hexagonal Y3AlN2 (yttrium aluminum nitride) (P63/mmc), (10-10) face by r2SCAN+rVV10 -> surface energy σ 1.26 J/m2
cubic Ni27ZnSi26 (nickel zinc silicide) (Pm-3m), (111) face, spin-unpolarized by DFT (r2SCAN) -> surface energy σ 0.78 J/m2
Ca2Zn5Si (Amm2), (110) surface by DFT (r2SCAN) -> surface energy σ 0.98 J/m2
trigonal BaMg7Zn4O12 (barium magnesium zinc oxide) (P3m1), (01-11) face by DFT (r2SCAN) -> surface energy σ 0.43 J/m2
monoclinic Ag2ZnGeTeS3 (Cm), (11-2) face by r2SCAN+rVV10 -> surface energy σ 0.56 J/m2
monoclinic Ba2LaAg5Se6 (barium lanthanum silver selenide) (C2/m), (10-1) face by r2SCAN+rVV10 -> surface energy σ 0.58 J/m2
trigonal BaAg2MnV2O8 (P-3), (0001) face by r2SCAN+U (remark: may be polar) -> surface energy σ 1.46 J/m2
orthorhombic SrGa2B2O7 (Cmcm), (001) face by r2SCAN+rVV10 -> surface energy σ 1.38 J/m2